Task: estimate the PBE result for KAlF4 (I-4m2) (+1.5% shear strain between [100] and [001]).
Answer: ε(0) 6.4

Q: What does B3LYP+D3(BJ) give for NaNbO2S (#123) (under 5 GPa)?
A: The computed Eg^dir is 2.107 eV.

Q: What does optB88-vdW give for Li6CuAl (P-6m2)?
A: The atomic volume is 16.5 A^3/atom.

Task: estimate the PBEsol result for Si2CGe (Pmm2).
Answer: formation energy 0.37 eV/atom

Task: estimate the GW (G0W0@PBE) result for PbBr4 (lead tetrabromide) (#215).
Answer: computed Eg^dir 1.505 eV

Q: What does HSE06 give for AlCInO (#186)?
A: The computed electronic band gap is 1.32 eV.

Task: estimate the SevenNet-0 (machine-learned potential) result for SnO (tin monoxide) (#186) (remark: doubtful: it includes the strain energy of another functional's geometry).
Answer: formation energy -0.91 eV/atom
Measurements on SnO (P4/nmm) find a formation enthalpy of -67.7 kcal/mol (291 K).

Task: estimate the r2SCAN result for N7Nb2Ta2V3 (#12) ((001) in-plane biaxial strain of +1.2%).
Answer: atomic volume 10.1 A^3/atom

Task: estimate the PET-MAD-S 1.6 (machine-learned potential) result for SnGe3 (R3m) (+1% uniaxial strain along [0001]).
Answer: atomic volume 26.3 A^3/atom

Q: What does PBE give for Co3Fe (#25)?
A: The longest Fe–neighbour distance in the first coordination sphere is 2.531 Å.

Q: What does PET-OMat-S (machine-learned potential) give for Al2Zn (#139) (under 4 GPa) (remark: without LO-TO splitting)?
A: The maximum zone-center phonon frequency (no LO-TO splitting) is 304 cm⁻¹.

Q: What does LDA give for ordered Sc2Se1.5Te1.5 (#12) (remark: doubtful: the gap is so narrow that the bands may be inverted)?
A: The hole effective mass (harmonic mean over directions) is 0.198 m0.

Q: What does AM05 give for rock-salt zinc telluride?
A: The density of states N(E) averaged over approximately EF ± 0.2 eV is 0.485 states/eV per atom and the average Fermi velocity is 6.648 10⁵ m/s.

Task: estimate the PBEsol result for K6S4Zn (#186) (under uniaxial strain of -1.5% in the [11-20] direction).
Answer: atomic volume 27.9 A^3/atom

Task: estimate the r2SCAN result for In2AlN3 (C2/m).
Answer: average In-site bond length (6 nearest neighbors) 2.275 Å

Task: estimate the PBE result for Pt3SnTlZn3 (#38).
Answer: atomic volume 17.8 A^3/atom

Q: What does PBE give for sanmartinite (zinc tungstate) ((100) biaxial strain, ε∥ = +2%, ε⊥ = 0)?
A: The me* is 1.29 m0.

Q: What does r2SCAN give for CaCO3 (calcium carbonate) (#62) ((001) in-plane biaxial strain of +1.6%) (remark: doubtful)?
A: The hole effective mass (harmonic mean over directions) is 2.803 m0.

Q: What does LDA give for BN2Sc (#187) (same cell size and shape as AlBN2)?
A: The density of states N(E) averaged over approximately EF ± 0.2 eV is 0.424 states/eV per atom and the average Fermi velocity is 2.579 10⁵ m/s.

Q: What does PBEsol give for a free-standing 2D crystal of Hf3S4Se2 (+1.5% equibiaxial in-plane strain)?
A: The ionisation energy is 6.07 eV.

Task: estimate the r2SCAN result for AlBi2O6Sc (#187).
Answer: atomic volume 13.7 A^3/atom

Task: estimate the SCAN result for Al2Ir (#123).
Answer: density of states N(E) averaged over approximately EF ± 0.2 eV 0.301 states/eV per atom

Q: What does PBEsol give for Rb2K3Cl5 (C2/m) (+2.4% biaxial strain in the (010) plane)?
A: The computed Eg^dir is 4.947 eV.

Q: What does HSE06@PBE give for GeF4 (germanium tetrafluoride) (#139) (under 2 GPa)?
A: The computed electronic band gap is 6.25 eV.

Task: estimate the SevenNet-0 (machine-learned potential) result for Al7As2P3Sb2 (#160) ((0001) in-plane biaxial strain of -1.5%).
Answer: elastic strain energy 4.294 meV atom⁻¹ and mean in-plane stress (negative in compression) -1.926 GPa

Q: What does PBEsol give for Mg4O8SnZr (#10) ((001) in-plane biaxial strain of +1.5%)?
A: The me* is 0.40 m0.

Task: estimate the r2SCAN result for Al2Ga (#164) ((0001) in-plane biaxial strain of -1.2%) (remark: doubtful: the k-mesh, or the interpolation on it, may be too coarse).
Answer: mean in-plane stress (negative in compression) -2.725 GPa

Task: estimate the PBE result for Ni3Au2Cd3 (Pmmm) (+2.25% shear strain between [100] and [001]).
Answer: density of states N(E) averaged over approximately EF ± 0.2 eV 0.421 states/eV per atom, elastic strain energy 1.614 meV atom⁻¹ and shear stress component 1.419 GPa

Q: What does PBEsol give for Ni3O4 (#227)?
A: The atomic volume is 9.2 A^3/atom.

Task: estimate the PET-OMat-S (machine-learned potential) result for BrNTi2 (#187) ((0001) in-plane biaxial strain of +1%).
Answer: atomic volume 13.9 A^3/atom

Task: estimate the SevenNet-l3i5 (machine-learned potential) result for CoNiTe2 (P-3m1) (-2% uniaxial strain along [0001]).
Answer: elastic strain energy 3.605 meV atom⁻¹ and uniaxial normal stress (compression negative) -3.241 GPa

Task: estimate the MACE-MPA-0 (machine-learned potential) result for Mg (magnesium) (#225).
Answer: B0 35 GPa
As measured, Mg (P63/mmc) has a bulk modulus of 35.4 GPa (300 K).